| crystal | space group | case | method | remark | result |
|---|---|---|---|---|---|
| wurtzite aluminum nitride | P6_3mc, No. 186 | Mo substituting for Al (Mo_Al), charge +1, spin 1, about C3v symmetry, nucleus: Al with 4 N at 1.87 to 1.91 Å, 3.18 Å from the atom with the most spin, mean of 6 alike | DFT-HSE06 | - | quadrupole coupling constant C_Q(²⁷Al) 3.65 MHz; EFG asymmetry parameter η 0.87; N↑ − N↓ in the atom's Voronoi cell 0.009 electrons; s-orbital spin population in the atom's PAW sphere 0.002 electrons; integrated p spin density inside the atomic PAW sphere 0.004 electrons; d contribution to the site's PAW-sphere spin magnetisation 0.001 electrons |
| clean Si(001)-2×1, with its top layer of Sb | - | neutral Pb atom on Si's site, 2.36 nm² cell | HSE06-D3(BJ)//r2SCAN+rVV10 | r2SCAN+rVV10 missed its lab check | segregation energy from the ninth to the second atomic layer, negative if favourable -0.44 eV; energy change on moving the atom from the ninth to the third layer, between dimer rows -0.36 eV; segregation energy to the 4th atomic layer from the 9th, between the dimer rows (negative = energetically favored) -0.26 eV; E_seg, 9th → 4th layer, under a dimer row (negative if favorable) 0.15 eV; E(layer 6) − E(layer 9) -0.02 eV |
| wurtzite-type GaN with lithium substituted on 2.08% and hafnium on 4.17% of the cation sites | - | zero external stress, single Ga45Hf2LiN48 SQS cell, lowest-lying free (unconstrained) switching path found, 48-f.u. cell | DFT-r2SCAN | not checked against measurements | polarisation switching barrier 105.0 meV per formula unit |
| monoclinic HfO2 | P21/c | Lu on Hf's site next to Ta on Hf's site, in its lowest form at each charge | HSEsol | the supercell may bias an open shell's anisotropy; not checked against measurements | min eig(P_ij), elastic dipole tensor, q = +1, E_F − E_VBM = 0 (positive for expansion) -0.3 eV; intermediate principal double-force moment of the defect (elastic dipole, positive = expansive), charge +1, Fermi level at the top of the valence band 0.9 eV; P_max(q = +1, E_F = E_VBM), largest eigenvalue of the elastic dipole tensor (positive = expansion) 2.6 eV |
| the reaction HCOOH* → HCO* + OH* on Ru(10-15) precovered with 8.9 O per nm² | - | 1.35 nm² cell | harmonic transition-state theory on rev-vdW-DF2 | this method missed its lab check on clean surfaces' barriers; the layer rearranges into a higher form than its reference, and a lower one may exist; the barrier may be too high, as the path starts above the reactants' lowest state; the search may have missed a lower arrangement of the layer | common logarithm of the rate constant of the back reaction in s⁻¹ per site, at 300 °C and unit coverages 3.7 |
| diffusion of the pair of substitutional Nb and a vacancy on Al sites along the Σ3 (112)[1-10] symmetric tilt grain boundary in CsCl-type IrAl | - | - | RPBE | not checked against measurements | migration barrier along [11-1] 3.62 eV |
| an extra Ag atom in amorphous AlN | - | charge +1, mean over cells | DFT-r2SCAN | a learned potential made the glass | q_Bader(Ag) at the starting point of migration 0.30 e; total magnetisation at the starting point of the migration path 0.0 Bohr magnetons; nearest-neighbor distance of Ag in the initial state of migration 2.22 Å; E_strain(IS) of the amorphous host, migration 0.63 eV |
| BN | F-43m | C on B's site next to C on B's site, charge -1, spin 1/2, about C1 symmetry, nucleus: B with 4 N at 1.55 to 1.59 Å, 2.61 Å from the atom with the most spin | r2SCAN on HSE06 geometries | this charge is never the stable one; in a test radical the isotropic part was over 25% off the all-electron value | ¹¹B isotropic HFCC 30.6 MHz; dipolar hyperfine coupling T of ¹¹B (A∥ = a_iso + 2T) 2.88 MHz |